Calculated properties

| compound | symmetry | case | functional | remark | result |
|---|---|---|---|---|---|
| Ru3Co5 | Pmm2, #25 | (010) plane strained biaxially by +3% | LDA | - | density of electronic states g(E) within roughly 0.2 eV on either side of the Fermi level 1.604 states/eV per atom; strain energy Es 38.60 meV/atom; average of the two in-plane principal stresses (tension taken as positive) 17.79 GPa |
| V4Fe2O9F3 | P1 | - | PBE+U | - | unit cell dimension a 5.589 Å; unit cell dimension b 5.594 Å; length of lattice vector c 7.027 Å |
| CoNi3 | R-3m, #166 | - | PET-OMat-S (machine-learned potential) | - | V/N 10.8 A^3/atom |
| Ni2InGe | Fm-3m, #225 | - | PBEsol | - | calculated Eg 0.00 eV |
| Ni3GeSi2 | Pmm2, #25 | (001) plane strained biaxially by +1% | MACE-MPA-0 (machine-learned potential) | - | V/N 12.2 A^3/atom |
| YReIr2Si2 | Cmmm, #65 | - | SCAN | doubtful | density of electronic states g(E) within roughly 0.2 eV on either side of the Fermi level 0.684 states/eV per atom |
| MgCdZn2S4 | P3m1 | +1% biaxial strain in the (0001) plane, other dimensions held | PBEsol | - | mean NN distance 2.387 Å; shortest S nearest-neighbour distance 2.329 Å; maximum first-shell S–neighbour separation r_max 2.528 Å |
| Pb2TiNbO6 | P4/mmm, #123 | - | LDA | doubtful | maximum atom-resolved spin moment 0.000 μB |
| inverse spinel magnesium gallium oxide | Imma, #74 | - | r²SCAN | - | directional harmonic mean hole mass ⟨1/mh*⟩⁻¹ 0.952 m₀ |
| AgSeVO5 | Pbcm, #57 | - | MACE-MPA-0 (machine-learned potential) | - | V/N 14.4 A^3/atom |
| WMoN2 | P-6m2, #187 | P-6m2 chemical order, 62% hetero-pairs | PBEsol | - | density of electronic states g(E) within roughly 0.4 eV on either side of the Fermi level 0.543 states/eV per atom |
| Bi2MnAlO6 | I4/m, #87 | - | MACE-MPA-0 (machine-learned potential) | - | V/N 11.7 A^3/atom |